{"formula": "tetragonal Sc4In2O", "sg": "I4/mmm, no. 139", "xc": "r²SCAN", "Im ε_inter at ħω = 0.5 eV": 14, "Im ε_inter at ħω = 0.75 eV": 35, "Im ε_inter at ħω = 1 eV": 41, "Im ε_inter at ħω = 1.25 eV": 38, "Im ε_inter at ħω = 1.5 eV": 24, "Im ε_inter at ħω = 2 eV": 14}
{"formula": "tetragonal Ba2PdGa3Ge4", "sg": "P-4m2, no. 115", "xc": "r²SCAN", "Im ε_inter at ħω = 0.5 eV": 82, "Im ε_inter at ħω = 0.75 eV": 42, "Im ε_inter at ħω = 1 eV": 34, "Im ε_inter at ħω = 1.25 eV": 28, "Im ε_inter at ħω = 1.5 eV": 21, "Im ε_inter at ħω = 2 eV": 18}
{"formula": "orthorhombic CaIrZn3", "sg": "Cmcm, no. 63", "xc": "r²SCAN", "Im ε_inter at ħω = 0.5 eV": 94, "Im ε_inter at ħω = 0.75 eV": 58, "Im ε_inter at ħω = 1 eV": 39, "Im ε_inter at ħω = 1.25 eV": 24, "Im ε_inter at ħω = 1.5 eV": 16, "Im ε_inter at ħω = 2 eV": 13}
{"formula": "hexagonal La3IrIn3Si2", "sg": "P-62m, no. 189", "xc": "r²SCAN", "Im ε_inter at ħω = 0.5 eV": 12, "Im ε_inter at ħω = 0.75 eV": 9.2, "Im ε_inter at ħω = 1 eV": 16, "Im ε_inter at ħω = 1.25 eV": 21, "Im ε_inter at ħω = 1.5 eV": 30, "Im ε_inter at ħω = 2 eV": 23}